gaseous Ti(iPr)Cl3, name: trichloro(isopropyl)titanium / G0W0@ωB97X-D3(BJ)//ωB97X-D3(BJ) (remark: not checked against measurements) / binding energy of occupied level 13, counted from the highest, with levels of like energy grouped: 19.6 eV / binding energy of occupied level 14, counted from the highest, with levels of like energy grouped: 22.9 eV / binding energy of occupied level 15, counted from the highest, with levels of like energy grouped: 24.5 eV / binding energy of occupied level 16, counted from the highest, with levels of like energy grouped: 25.1 eV
gaseous TiF4(PMe3), name: tetrafluoro(trimethylphosphine)titanium / G0W0@ωB97X-D3(BJ)//ωB97X-D3(BJ) (remark: not checked against measurements) / binding energy of occupied level 13, counted from the highest, with levels of like energy grouped: 16.2 eV / binding energy of occupied level 14, counted from the highest, with levels of like energy grouped: 18.7 eV / binding energy of occupied level 15, counted from the highest, with levels of like energy grouped: 23.3 eV / binding energy of occupied level 16, counted from the highest, with levels of like energy grouped: 25.1 eV / binding energy of occupied level 17, counted from the highest, with levels of like energy grouped: 35.1 eV / binding energy of occupied level 18, counted from the highest, with levels of like energy grouped: 35.7 eV
gaseous TaCl4Br, name: bromotetrachlorotantalum / G0W0@ωB97X-D3(BJ)//ωB97X-D3(BJ) (remark: not checked against measurements) / binding energy of occupied level 13, counted from the highest, with levels of like energy grouped: 25.3 eV / binding energy of occupied level 14, counted from the highest, with levels of like energy grouped: 25.8 eV
gaseous WCp(CO)2(NO), name: dicarbonyl(cyclopentadienyl)(nitrosyl)tungsten / G0W0@ωB97X-D3(BJ)//ωB97X-D3(BJ) (remark: not checked against measurements) / binding energy of occupied level 13, counted from the highest, with levels of like energy grouped: 18.3 eV / binding energy of occupied level 14, counted from the highest, with levels of like energy grouped: 18.3 eV / binding energy of occupied level 15, counted from the highest, with levels of like energy grouped: 18.5 eV / binding energy of occupied level 16, counted from the highest, with levels of like energy grouped: 18.8 eV / binding energy of occupied level 17, counted from the highest, with levels of like energy grouped: 18.8 eV / binding energy of occupied level 18, counted from the highest, with levels of like energy grouped: 21.1 eV
gaseous Pt(OH)(acac), name: (acetylacetonato)(hydroxo)platinum / G0W0@ωB97X-D3(BJ)//ωB97X-D3(BJ) (remark: not checked against measurements) / binding energy of occupied level 13, counted from the highest, with levels of like energy grouped: 14.7 eV / binding energy of occupied level 14, counted from the highest, with levels of like energy grouped: 15.1 eV / binding energy of occupied level 15, counted from the highest, with levels of like energy grouped: 15.4 eV / binding energy of occupied level 16, counted from the highest, with levels of like energy grouped: 15.5 eV / binding energy of occupied level 17, counted from the highest, with levels of like energy grouped: 15.7 eV / binding energy of occupied level 18, counted from the highest, with levels of like energy grouped: 16.8 eV
gaseous SiF(NH2)2, name: diamidofluorosilicon / G0W0@ωB97X-D3(BJ)//ωB97X-D3(BJ) (remark: not checked against measurements) / binding energy of occupied level 13, counted from the highest, with levels of like energy grouped: 27.4 eV / binding energy of occupied level 14, counted from the highest, with levels of like energy grouped: 36.4 eV
gaseous Mo(NtBu)(OH), name: (tert-butylimido)(hydroxo)molybdenum / G0W0@ωB97X-D3(BJ)//ωB97X-D3(BJ) (remark: not checked against measurements) / binding energy of occupied level 13, counted from the highest, with levels of like energy grouped: 15.2 eV / binding energy of occupied level 14, counted from the highest, with levels of like energy grouped: 16.5 eV / binding energy of occupied level 15, counted from the highest, with levels of like energy grouped: 17.8 eV / binding energy of occupied level 16, counted from the highest, with levels of like energy grouped: 17.9 eV / binding energy of occupied level 17, counted from the highest, with levels of like energy grouped: 22.3 eV / binding energy of occupied level 18, counted from the highest, with levels of like energy grouped: 22.7 eV
gaseous CoCl(CO)3, name: tricarbonylchlorocobalt / G0W0@ωB97X-D3(BJ)//ωB97X-D3(BJ) (remark: not checked against measurements; a ground state's spin is unsure) / binding energy of occupied level 13, counted from the highest, with levels of like energy grouped: 20.0 eV / binding energy of occupied level 14, counted from the highest, with levels of like energy grouped: 20.3 eV / binding energy of occupied level 15, counted from the highest, with levels of like energy grouped: 23.2 eV / binding energy of occupied level 16, counted from the highest, with levels of like energy grouped: 36.2 eV
gaseous WCl5(NHMe2), name: pentachloro(dimethylamine)tungsten / G0W0@ωB97X-D3(BJ)//ωB97X-D3(BJ) (remark: not checked against measurements) / binding energy of occupied level 13, counted from the highest, with levels of like energy grouped: 13.6 eV / binding energy of occupied level 14, counted from the highest, with levels of like energy grouped: 14.0 eV / binding energy of occupied level 15, counted from the highest, with levels of like energy grouped: 14.0 eV / binding energy of occupied level 16, counted from the highest, with levels of like energy grouped: 14.6 eV / binding energy of occupied level 17, counted from the highest, with levels of like energy grouped: 14.7 eV / binding energy of occupied level 18, counted from the highest, with levels of like energy grouped: 15.1 eV
gaseous Sn(NMe2)3, name: tris(dimethylamido)tin / G0W0@ωB97X-D3(BJ)//ωB97X-D3(BJ) (remark: not checked against measurements) / binding energy of occupied level 13, counted from the highest, with levels of like energy grouped: 16.7 eV / binding energy of occupied level 14, counted from the highest, with levels of like energy grouped: 19.7 eV / binding energy of occupied level 15, counted from the highest, with levels of like energy grouped: 20.1 eV / binding energy of occupied level 16, counted from the highest, with levels of like energy grouped: 22.6 eV / binding energy of occupied level 17, counted from the highest, with levels of like energy grouped: 27.0 eV
gaseous Ge(MeCp)2, name: bis(methylcyclopentadienyl)germanium / G0W0@ωB97X-D3(BJ)//ωB97X-D3(BJ) / binding energy of occupied level 13, counted from the highest, with levels of like energy grouped: 17.4 eV / binding energy of occupied level 14, counted from the highest, with levels of like energy grouped: 17.8 eV
gaseous Co(CO)2(NO)(CNMe), name: dicarbonyl(methyl isocyanide)(nitrosyl)cobalt / G0W0@ωB97X-D3(BJ)//ωB97X-D3(BJ) (remark: not checked against measurements; spin-contaminated) / binding energy of occupied level 13, counted from the highest, with levels of like energy grouped: 14.6 eV / binding energy of occupied level 14, counted from the highest, with levels of like energy grouped: 15.4 eV / binding energy of occupied level 15, counted from the highest, with levels of like energy grouped: 15.7 eV / binding energy of occupied level 16, counted from the highest, with levels of like energy grouped: 16.2 eV / binding energy of occupied level 17, counted from the highest, with levels of like energy grouped: 16.7 eV / binding energy of occupied level 18, counted from the highest, with levels of like energy grouped: 16.9 eV
gaseous MoCp(CO)2, name: dicarbonyl(cyclopentadienyl)molybdenum / G0W0@ωB97X-D3(BJ)//ωB97X-D3(BJ) (remark: not checked against measurements) / binding energy of occupied level 13, counted from the highest, with levels of like energy grouped: 15.0 eV / binding energy of occupied level 14, counted from the highest, with levels of like energy grouped: 17.7 eV / binding energy of occupied level 15, counted from the highest, with levels of like energy grouped: 17.9 eV / binding energy of occupied level 16, counted from the highest, with levels of like energy grouped: 18.0 eV / binding energy of occupied level 17, counted from the highest, with levels of like energy grouped: 18.4 eV / binding energy of occupied level 18, counted from the highest, with levels of like energy grouped: 23.0 eV
gaseous Ni(O2CH)2, name: bis(formato)nickel / G0W0@ωB97X-D3(BJ)//ωB97X-D3(BJ) (remark: not checked against measurements; a ground state's spin is unsure) / binding energy of occupied level 13, counted from the highest, with levels of like energy grouped: 13.9 eV / binding energy of occupied level 14, counted from the highest, with levels of like energy grouped: 14.1 eV / binding energy of occupied level 15, counted from the highest, with levels of like energy grouped: 14.7 eV / binding energy of occupied level 16, counted from the highest, with levels of like energy grouped: 15.8 eV / binding energy of occupied level 17, counted from the highest, with levels of like energy grouped: 16.0 eV / binding energy of occupied level 18, counted from the highest, with levels of like energy grouped: 16.6 eV
gaseous MnCp2, name: bis(cyclopentadienyl)manganese / G0W0@ωB97X-D3(BJ)//ωB97X-D3(BJ) (remark: not checked against measurements; a ground state's spin is unsure) / binding energy of occupied level 13, counted from the highest, with levels of like energy grouped: 22.4 eV / binding energy of occupied level 14, counted from the highest, with levels of like energy grouped: 26.9 eV
gaseous IrO2Cl2, name: dichlorodioxoiridium / G0W0@ωB97X-D3(BJ)//ωB97X-D3(BJ) (remark: not checked against measurements) / binding energy of occupied level 13, counted from the highest, with levels of like energy grouped: 15.7 eV / binding energy of occupied level 14, counted from the highest, with levels of like energy grouped: 15.7 eV / binding energy of occupied level 15, counted from the highest, with levels of like energy grouped: 15.9 eV / binding energy of occupied level 16, counted from the highest, with levels of like energy grouped: 16.7 eV / binding energy of occupied level 17, counted from the highest, with levels of like energy grouped: 16.9 eV / binding energy of occupied level 18, counted from the highest, with levels of like energy grouped: 25.9 eV
gaseous Si(NEtMe)(OMe)3, name: (ethylmethylamino)trimethoxysilane / G0W0@ωB97X-D3(BJ)//ωB97X-D3(BJ) / binding energy of occupied level 13, counted from the highest, with levels of like energy grouped: 15.4 eV / binding energy of occupied level 14, counted from the highest, with levels of like energy grouped: 15.4 eV / binding energy of occupied level 15, counted from the highest, with levels of like energy grouped: 15.8 eV / binding energy of occupied level 16, counted from the highest, with levels of like energy grouped: 16.5 eV / binding energy of occupied level 17, counted from the highest, with levels of like energy grouped: 16.6 eV / binding energy of occupied level 18, counted from the highest, with levels of like energy grouped: 17.8 eV
gaseous PtCp(OH), name: (cyclopentadienyl)(hydroxo)platinum / G0W0@ωB97X-D3(BJ)//ωB97X-D3(BJ) (remark: not checked against measurements) / binding energy of occupied level 13, counted from the highest, with levels of like energy grouped: 18.1 eV / binding energy of occupied level 14, counted from the highest, with levels of like energy grouped: 18.6 eV / binding energy of occupied level 15, counted from the highest, with levels of like energy grouped: 22.7 eV / binding energy of occupied level 16, counted from the highest, with levels of like energy grouped: 23.5 eV / binding energy of occupied level 17, counted from the highest, with levels of like energy grouped: 27.5 eV / binding energy of occupied level 18, counted from the highest, with levels of like energy grouped: 29.2 eV
gaseous Ru(acac)2(CO), name: bis(acetylacetonato)(carbonyl)ruthenium / G0W0@ωB97X-D3(BJ)//ωB97X-D3(BJ) (remark: not checked against measurements) / binding energy of occupied level 13, counted from the highest, with levels of like energy grouped: 13.7 eV / binding energy of occupied level 14, counted from the highest, with levels of like energy grouped: 14.1 eV / binding energy of occupied level 15, counted from the highest, with levels of like energy grouped: 14.2 eV / binding energy of occupied level 16, counted from the highest, with levels of like energy grouped: 14.3 eV / binding energy of occupied level 17, counted from the highest, with levels of like energy grouped: 14.3 eV / binding energy of occupied level 18, counted from the highest, with levels of like energy grouped: 14.6 eV
gaseous CoCl2, name: cobalt dichloride / G0W0@ωB97X-D3(BJ)//ωB97X-D3(BJ) (remark: not checked against measurements) / binding energy of occupied level 13, counted from the highest, with levels of like energy grouped: 24.9 eV / binding energy of occupied level 14, counted from the highest, with levels of like energy grouped: 25.2 eV
gaseous AcOnBu, name: butyl acetate / G0W0@ωB97X-D3(BJ)//ωB97X-D3(BJ) / binding energy of occupied level 13, counted from the highest, with levels of like energy grouped: 16.2 eV / binding energy of occupied level 14, counted from the highest, with levels of like energy grouped: 16.8 eV / binding energy of occupied level 15, counted from the highest, with levels of like energy grouped: 16.9 eV / binding energy of occupied level 16, counted from the highest, with levels of like energy grouped: 18.9 eV / binding energy of occupied level 17, counted from the highest, with levels of like energy grouped: 19.8 eV
gaseous Ru(CO)4(SMe2), name: tetracarbonyl(dimethyl sulfide)ruthenium / G0W0@ωB97X-D3(BJ)//ωB97X-D3(BJ) (remark: not checked against measurements) / binding energy of occupied level 13, counted from the highest, with levels of like energy grouped: 16.3 eV / binding energy of occupied level 14, counted from the highest, with levels of like energy grouped: 18.4 eV / binding energy of occupied level 15, counted from the highest, with levels of like energy grouped: 18.8 eV / binding energy of occupied level 16, counted from the highest, with levels of like energy grouped: 20.7 eV / binding energy of occupied level 17, counted from the highest, with levels of like energy grouped: 23.7 eV / binding energy of occupied level 18, counted from the highest, with levels of like energy grouped: 26.1 eV